Calculated properties

## Tl3KTe2SeS [No. 4]
optB86b-vdW results
formation energy per atom: -0.41 eV per atom

## NO2F [Cc]
r²SCAN+rVV10 results
volume per atom: 12.6 Å3/atom

## SnInAg5 [No. 15]
r2SCAN meta-GGA results
formation energy per atom: 0.01 eV per atom

## LiTlPbO4 [Imma]
r²SCAN's bands fitted to HSE06's (with spin-orbit coupling) results
E_CBM − E_VBM of the bands used (HSE06+SOC): 1.97 eV